G₀W₀@r²SCAN run on orthorhombic barium lutetium telluride BaLu2Te4 [#62], start: r²SCAN finished: smallest direct quasiparticle gap from G0W0 on top of r2SCAN = 1.81 eV, energy of the minimum direct gap above Eg in r²SCAN-based G₀W₀ = 0.00 eV
G₀W₀@r²SCAN run on calcite-type scandium borate, start: r²SCAN finished: smallest direct quasiparticle gap from G0W0 on top of r2SCAN = 7.61 eV, energy of the minimum direct gap above Eg in r²SCAN-based G₀W₀ = 0.00 eV
G₀W₀@r²SCAN run on SrRuS2 [R-3m] finished: smallest direct quasiparticle gap from G0W0 on top of r2SCAN = 1.60 eV, energy of the minimum direct gap above Eg in r²SCAN-based G₀W₀ = 0.10 eV
G₀W₀@r²SCAN run on triclinic sodium calcium tantalum oxide Na3CaTaO5 [#2] finished: smallest direct quasiparticle gap from G0W0 on top of r2SCAN = 7.04 eV, energy of the minimum direct gap above Eg in r²SCAN-based G₀W₀ = 0.02 eV